DFT results

## amorphous HfO2 with 6.7 OH per nm², reaction Hf(NMe2)4 → HfC8H24N4(H)* (in which the surface's O-H bond parts, with what it took from the surface in brackets; Hf(NMe2)4 = tetrakis(dimethylamido)hafnium) at a full inhibitor layer of 1-hexyne (bound by BuCCH + OH* → C6H9* + H2O; 5.0 per nm²), less one molecule per cell,, 1.19 nm² cell, gas at 10 Pa
transition-state theory on optB88-vdW//r²SCAN+rVV10 results
remark: not checked against measurements; from a constrained structure, not a true saddle; one patch of a glass that a learned potential made; the product can fall back, so it assumes a further step that takes 1 s; the top may be a constrained point on the way into the layer; with estimated vibrations
log₁₀ of the net reaction rate per surface site (s⁻¹) at 150 °C, side reactions ignored: -10.0
log₁₀ of the net reaction rate per surface site (s⁻¹) at 250 °C, side reactions ignored: -12.1
log₁₀ of the net reaction rate per surface site (s⁻¹) at 350 °C, side reactions ignored: -13.5